r²SCAN predicts that triclinic Ba4F17Y3 in P1 has an electron DOS effective mass of 1.4 m_e, a conduction band effective density of states Nc at 300 K of 4.1e+19 cm^-3, a gap to the next-higher conduction band of 0.44 eV, a hole DOS mass mdh of 20 m_e, an effective density of states in the valence band at 300 K of 2.2e+21 cm^-3 and a VB1–VB2 splitting of 0.08 eV.
r²SCAN gives triclinic F8KLi2Sn in P-1 a number of 2p electrons per fluorine atom in filled states of 5.6 and a band center ε_2p − E_VBM of occupied F states of -1.74 eV.
r²SCAN+U gives monoclinic Cr2O7Si2 in C2/m a single-crystal elastic constant C46 of 17.6 GPa.
r²SCAN+rVV10 predicts that trigonal Ba2Cd2O2STe in P3m1 has a hole effective mass mh* in the (001) plane of 0.50 m_e.
HSE predicts that orthorhombic BaCu2(PO4)2·H2O in P2_12_12_1 has a computed smallest direct band-gap energy Eg,dir of 4.02 eV.
r²SCAN predicts that monoclinic LuO9Ta3 in P2_1/m has a VB1–VB2 splitting of 0.00 eV.
r²SCAN+rVV10 predicts that monoclinic S6SbTl3Y2 in C2/m has an electron DOS effective mass of 0.33 m_e, a conduction band effective density of states Nc at 300 K of 4.8e+18 cm^-3, a gap to the next-higher conduction band of 0.99 eV, a hole mass of 0.55 m_e, a hole DOS mass mdh of 0.55 m_e and an effective density of states in the valence band at 300 K of 1e+19 cm^-3.
r²SCAN predicts that tetragonal CsCu2F8Rb in I-4 has a VB1–VB2 splitting of 0.00 eV.
r²SCAN predicts that rhombohedral Ag12Al5Ba2 in R-3m has a C_abs/V of a small sphere in water (400–700 nm) of 21 μm²/μm³ and a C_abs/V of a small sphere in water (700–1350 nm) of 3.8 μm²/μm³.
r²SCAN predicts that monoclinic Ga2La3Pt4 in C2/m has a mean atomic volume of 22 Å^3/atom.
r²SCAN predicts that tetragonal AgAuBi in P4/nmm has a single-crystal elastic constant C11 of 100 GPa, a single-crystal elastic constant C12 of 77.0 GPa, a single-crystal elastic constant C13 of 80.3 GPa, a single-crystal elastic constant C33 of 115 GPa, a single-crystal elastic constant C44 of 17.8 GPa and a single-crystal elastic constant C66 of 33.5 GPa.
r²SCAN predicts that tetragonal B2RhTa2 in P4/mbm has an E_form of -0.7 eV atom⁻¹.